DFT results

RbCuHfS₃ (space group Cmcm), temperature: 900, bands: hse06, carriers: electrons, doping: 19 | phonons at Γ and the response to a field (r2SCAN) | zero-frequency dielectric constant ε(0) given to AMSET 26.9 | effective PO phonon energy ħω_PO 26 meV
CdZnSb₄ (space group P4₁), temperature: 600, bands: hse06, carriers: electrons, doping: 19 | phonons at Γ and the response to a field (r2SCAN+rVV10) | zero-frequency dielectric constant ε(0) given to AMSET 13.6 | effective PO phonon energy ħω_PO 15 meV
MgCd₂ZnSb₄ (space group Pc), temperature: 600, bands: hse06, carriers: electrons, doping: 19 | phonons at Γ and the response to a field (r2SCAN) | zero-frequency dielectric constant ε(0) given to AMSET 26.1 | effective PO phonon energy ħω_PO 13 meV
RaCu₂SnTe₄ (space group P3₁21), temperature: 600, bands: hse06, carriers: electrons, doping: 19 | phonons at Γ and the response to a field (r2SCAN+rVV10) | zero-frequency dielectric constant ε(0) given to AMSET 14.3 | effective PO phonon energy ħω_PO 13 meV